SrCd₆Zn₂Ag₂ (space group Amm2, no. 38) | r2SCAN (remark: doubtful) | SrCd₆Zn₄–SrCd₆Ag₄ mixing energy (P-6m2 endmembers as reference) 2.871 meV atom⁻¹